First-principles data

When the etch step (*Si)2SiF2 → the surface without it + SiF2(g) (SiF2 leaving; once the site has reacted with 1 HF) on Si(111) covered by 1 ML H (one per top Si atom) (surface area of 1.15 nm² per cell) is calculated with rev-vdW-DF2//r2SCAN+rVV10 (remark: r2SCAN+rVV10 missed its lab check on barriers; no saddle was found), the energy barrier is 2.65 eV.
We ran HSE06 on wurtzite-type AlN with lutetium substituted on 33.3% of the cation sites (zero stress, one Al32Lu16N48 special quasirandom structure (SQS)) and found that its c-axis longitudinal acoustic velocity with piezoelectric stiffening is 6.61 km/s.
When Sn on Dy's site in cubic Dy2O3 (on the 8a site with 6 O neighbours at a mean 2.28 Å) is calculated with HSE06 (remark: the host's gap may be too narrow; this method missed its lab check; 4f levels left out), the (+/−) charge transition level above the VBM is 4.13 eV and the (+/−) charge transition level below the CBM is 1.34 eV.
We ran scalar-relativistic r2SCAN on a pair of neutral La and Pt atoms in vacuum (lowest state found, a positive value means Pt is the positive end of the dipole) and found that its dipole moment function μ(R) at R = 1.5 Å is -7.12 D, its dipole moment function μ(R) at R = 1.6 Å is -1.92 D, its dipole moment function μ(R) at R = 1.8 Å is -1.71 D, its dipole moment function μ(R) at R = 2 Å is -2.00 D and its dipole moment function μ(R) at R = 2.2 Å is -2.74 D.